Simulation summary

compound	symmetry	theory	remark	formation energy from the elements [eV/atom]	measured
AuCuBi<sub>2</sub>O<sub>2</sub>S<sub>2</sub>	P-4m2	MACE-MPA-0+D3(BJ) (machine-learned potential)	-	-0.75	-
HfTiRhCu3	P4mm	DFT-PBEsol	-	-0.33	-
HfNi3Si4	Pm	hybrid DFT (HSE06)	doubtful: it includes the strain energy of another functional's geometry	-0.44	-
Ba<sub>2</sub>Mg<sub>6</sub>In	P-3m1	WC	-	-0.12	-
NiIr<sub>3</sub>Ga<sub>4</sub>	Im-3m	DFT (r2SCAN)	-	-0.40	-
Hf3Zr3FeSb2	P-62m	mBEEF	doubtful: it includes the strain energy of another functional's geometry	-0.55	-
AuAlS<sub>2</sub>	I-42d	hybrid DFT (HSE06)	-	-0.70	-
In4GaAs5	I-4	vdW-DF-C09	-	-0.22	-
Hg2Zn5S7	R3m	MS1	doubtful: it includes the strain energy of another functional's geometry	-0.57	-
InSb<sub>4</sub>S<sub>7</sub>	P-3m1	r²SCAN+rVV10	-	-0.34	-
Y3GeC	Pm-3m	hybrid DFT (HSE06)	-	-0.68	-
MnIrO4	P21	BEEF-vdW	doubtful: it includes the strain energy of another functional's geometry	-1.07	-
AlSbSSe3	P1	MACE-MPA-0+D3(BJ) (machine-learned potential)	doubtful: it relaxed to a cell whose proportions differ from the given one's by over 8%	-0.40	-
PbZn<sub>4</sub>Se<sub>2</sub>Te<sub>3</sub>	I-4m2	DFT-PBEsol	-	-0.39	-
LaCoGe<sub>2</sub>	Cmcm	DFT (r2SCAN)	-	-0.68	-
CaPd<sub>3</sub>Ge	Imma	hybrid DFT (HSE06)	doubtful: it relaxed to a cell whose proportions differ from the given one's by over 8%	-0.74	-
Zn5STe4	I-4	SevenNet-0 (machine-learned potential)	-	-0.53	-
Zr2Mo3Ni	R-3m	SevenNet-l3i5 (machine-learned potential)	-	-0.19	-
cubic calcium ruthenium trioxide	Pm-3m	RPA@r²SCAN	-	-1.80	-
Al<sub>4</sub>C<sub>2</sub>SSe	I-4	SOGGA	-	-0.41	-
MgHg4SeTe4	R3m	DFT (r2SCAN)	-	-0.36	-
Cs<sub>2</sub>Sc<sub>2</sub>Bi<sub>2</sub>S	I4/mmm	PET-OMat-S (machine-learned potential)	doubtful: it includes the strain energy of another functional's geometry	-0.94	-
FeCo<sub>4</sub>Sn<sub>5</sub>	P4/mmm	DFT (r2SCAN)	-	0.30	-
Ta<sub>2</sub>O<sub>5</sub> (tantala)	Cmmm	SevenNet-l3i5 (machine-learned potential)	-	-2.84	Ta2O5 (phase not stated): formation enthalpy = -488.8 kcal/mol (298 K, combustion calorimetry)